La2OTe2 (space group Ibam) by DFT-r2SCAN (remark: doubtful) → average ε∞ 7.792, mean long-wavelength refractive index 2.791
CaAl2Te4 (space group Cccm) by DFT-PBEsol → E_f -0.76 eV atom⁻¹
Ru3Pt2Ni (space group P4/mmm) by DFT-r2SCAN → average DOS within approximately ±0.2 eV of the Fermi level 1.192 states/eV per atom
V2ZrS5Te (space group P3m1), same cell size and shape as V2MoS5Te by r²SCAN+D3(BJ) → magnetic moment per atom 0.21 μB/atom
ordered Cd0.75Hg0.25Se0.25Te0.75 (space group R3m) by PET-OMAD-S (machine-learned potential) → G_Hill 13.69 GPa, Young's modulus (Voigt–Reuss–Hill average) 37.05 GPa, elastic tensor component C11 64.64 GPa, elastic tensor component C12 32.64 GPa, elastic tensor component C13 28.52 GPa, elastic tensor component C33 69.85 GPa
Cs2SnBrCl3I2 (space group Fmm2), (100) biaxial strain, ε = +3% by SevenNet-0 (machine-learned potential) → V/N 41.2 Å³ per atom
Al6WO12 (space group R-3) by DFT-r2SCAN → E_f -2.96 eV atom⁻¹
Ga3GeCN3 (space group Pm) by DFT-r2SCAN → D_calc 6.051 g/cc, mean distance to the closest neighbouring atom 1.932 Å, lattice parameter along the a axis 5.216 Å, cell parameter along the b axis 3.195 Å, unit-cell parameter c 5.531 Å, interaxial angle β in the conventional cell 90.13 degrees
Ni2CuZn4 (space group I4/mmm) by DFT-r2SCAN → V/N 13.1 Å³ per atom
Ca2AuO2Br (space group R-3m) by DFT-PBEsol → V/N 19.5 Å³ per atom
Ni2CuIn (space group P4/mmm) by DFT-r2SCAN → bulk elastic modulus 162 GPa
InAl6N7 (space group R3m) by HSE03 → calculated minimum direct energy gap 2.309 eV